## monoclinic BiMg2AlMo6O24 (No. 7)
r²SCAN results
shear modulus: 25 GPa
Young's modulus: 57 GPa

## Bi2NiO4 (P4/ncc)
r2SCAN+rVV10 results
shear modulus: 36 GPa
Young's modulus: 93 GPa

## cubic Ba4GeP4 (No. 218)
r2SCAN+rVV10 results
formation energy: -1.2 eV per atom

## trigonal CsCaAu2As2 (No. 164)
r²SCAN results
bulk modulus: 49 GPa

## trigonal Tl4P2O7 (No. 147), spin-paired calculation
r²SCAN results
volume: 17 Å³ per atom

## cubic Hf2TaOs (No. 225)
r²SCAN results
shear modulus: 75 GPa
Young's modulus: 197 GPa

## monoclinic HfZrO4 (No. 14)
r²SCAN results
density: 7.27 g/cm³
energy above competing phases: 52 meV/atom
cohesive energy: 7.62 eV/atom

## monoclinic Au2TiWO6 (No. 5)
r2SCAN+U results
remark: with spin-orbit coupling
energy above competing phases: 132 meV/atom

## calcium-ferrite-type CaGa2O4 (Pnma), (001) surface
r²SCAN results
surface energy: 1.3 J/m²

## Bi2CuHf4S11Cl (P21/m)
PBEsol results
magnetic moment: 0.0 μB per atom

## rhombohedral Mg2GaSbO6 (No. 146)
r2SCAN+rVV10 results
bulk modulus: 174 GPa

## triclinic (COS)2(CO2)9 (No. 2)
r2SCAN+rVV10 results
formation energy: -1.2 eV per atom

## monoclinic AcNi2As2 (No. 11)
r²SCAN results
density: 8.86 g/cm³
energy above competing phases: 24 meV/atom
cohesive energy: 4.57 eV/atom
states at Fermi level: 0.45 per eV per atom

## trigonal TiB4O2N4 (No. 143), (0001) facet
r²SCAN results
surface energy: 0.1 J/m²

## MgZnGa2S5 (P3m1)
HSE06 results
volume: 21 Å³ per atom

## Ba6Al2Te3O18 (Immm)
r²SCAN results
shear modulus: 70 GPa
Young's modulus: 177 GPa